First-principles data

compound  case  functional  remark  E_seg relative to the same defect in bulk TiSi2 (negative = bound) [eV]
diffusion of the interstitial F along the (011) twin boundary in C54 TiSi2  with a the shortest axis and c the longest  PBEsol  not checked against measurements; some host atoms leave their sites in the lowest form  -1.19